Calculated properties

According to rVV10, C2I4O2Pt2 in C2/c (+1.6% equibiaxial strain in (010), other strain components zero) (remark: doubtful) has an average electron effective mass of 1.54 m_e.
At the PBEsol level, GaHg2NaS4 in I-42m (+1.5% (001) biaxial strain) shows an average electron effective mass of 0.11 m_e.